r²SCAN predicts that TaTi$_{2}$C$_{3}$ (P$\bar{6}$m2) (remark: doubtful: it includes the strain energy of another functional's geometry) has a formation enthalpy of -0.77 eV/atom. SevenNet-l3i5 (machine-learned potential) gives In$_{3}$AlN$_{3}$As (P3m1) (remark: doubtful: it relaxed to a cell whose proportions differ from the given one's by over 8%) a formation enthalpy of -0.11 eV/atom. GGA-PBEsol gives ZnHgSeTe (Pmm2) a formation enthalpy of -0.34 eV/atom. GGA-PBE gives ZrTiSe4 (P21) a formation enthalpy of -1.08 eV/atom.